Simulation summary

Q: What does r2SCAN meta-GGA give for Ba1 Ca4 O14 Rb6 Zr3 (C2)?
A: The crystal density is 4.79 g/cm³, the formation energy ΔE_cp relative to the most competing phases is 50 meV/atom and the E_coh is 5.34 eV per atom.

Task: estimate the HSE06 hybrid DFT result for Cs1 Li1 Te1 (P4/nmm).
Answer: calculated electronic band gap 3.03 eV

Q: What does r2SCAN+rVV10 give for Ag4 Sb1 Te1 (R3m)?
A: The mean atomic volume is 22.9 Å³/atom.

Q: What does HSE06 hybrid DFT give for langasite-type Sr3Ga3TaSi2O14?
A: The magnetic moment is 0.00 μ_B/atom.